Calculated properties

| formula | space group | method | theoretical electronic band gap [eV] | measured |
|---|---|---|---|---|
| Rb2TaSBr5 | I4mm | evGW@r2SCAN | 4.77 | - |
| lithium iridium oxide Li5IrO4 | C2/m, No. 12 | HSE12s | 1.88 | - |
| silver aluminum sulfide AgAlS2 | Amm2, No. 38 | HSE06 | 0.80 | AgAlS2 (chalcopyrite, I-42d): band gap 3.13 eV |
| SiGe7 | P-4m2 | HSE06 | 0.76 | - |